DFT results

Compound & System & Theory & Remark & Result \\
\hline
the reaction Ru(C2H5)Cp(CO)2* + O* → Ru(CH3CH)Cp(CO)2* + OH* on Ru(10-11) & - & RPBE//rev-vdW-DF2 & this method puts whole depositions too far uphill & energy of reaction with all species adsorbed separately -0.54 eV \\
*CF$_4$ → *CF$_3$ + *F over Mo(110) & - & optB88-vdW//rev-vdW-DF2 & not checked against measurements & energy of reaction with all species adsorbed separately -1.93 eV \\
reaction Ir(C2H4)2(acac)* + O* → Ir(CH3C(O)CC(CH3)O)(C2H4)2* + OH* on Ir(211) & acac: acetylacetonate & rev-vdW-DF2 & this method puts whole depositions too far uphill & energy of reaction with all species adsorbed separately -1.37 eV \\
clean C54-TiSi$_2$(001) & reaction Ru(chd)(CO)3 → C9H7O3Ru* + H* (by C-H scission; Ru(chd)(CO)3 = tricarbonyl(1,3-cyclohexadiene)ruthenium), 1.57 nm² surface unit cell & r2SCAN+rVV10 & not checked against measurements; the product is barely a minimum; the slab has a lower form & ΔE$_r$ for forming the adsorbed products from the non-interacting reactants -2.28 eV \\